DFT results

- Ba<sub>2</sub>TiO<sub>4</sub> (I4/mmm): DFT (PBEsol) ρ 6.047 g/cc, mean NN distance 2.203 Å, length of lattice vector a 3.996 Å, cell length c 13.30 Å, average distance from the Ti site to its 6 nearest neighbors 1.990 Å; vs experiment: Ba2TiO4 (P21/c): density = 5.3 g/cm³ (pycnometric)
- CaRu<sub>2</sub>P<sub>2</sub> (I4/mmm), constrained to the CaFe<sub>2</sub>P<sub>2</sub> lattice: PBE+D2 density of electronic states g(E) within roughly 0.2 eV on either side of the Fermi level 0.426 states/eV per atom
- Al<sub>2</sub>ScInN<sub>4</sub> (I-4m2): r2SCAN meta-GGA effective mass of electrons 0.53 m0
- AgAl (P-6m2): BLYP formation energy 0.0 eV atom⁻¹
- MgZnSSe (P3m1): DFT (PBEsol) hole effective mass (harmonic mean over directions) 0.498 m0
- CaPbSn2O6 (P4/mmm): DFT (PBEsol) atomic volume 13 Å³/atom
- RbCu<sub>4</sub>Te<sub>3</sub> (P4/mmm), (001) biaxial strain, ε = +4.5%: DFT (PBEsol) density of electronic states g(E) within roughly 0.2 eV on either side of the Fermi level 0.349 states/eV per atom, strain energy E<sub>s</sub> 6.533 meV atom⁻¹, average in-plane stress (tensile positive) 0.968 GPa
- ordered Ba<sub>0.5</sub>Sr<sub>0.5</sub>Si<sub>2</sub> (P-3m1): PET-OMat-S (machine-learned potential) Hill shear modulus 35.96 GPa, VRH Young's modulus 87.56 GPa, second-order elastic constant C<sub>11</sub> 111.8 GPa, second-order elastic constant C<sub>12</sub> 44.04 GPa, second-order elastic constant C<sub>13</sub> 24.13 GPa, second-order elastic constant C<sub>33</sub> 73.26 GPa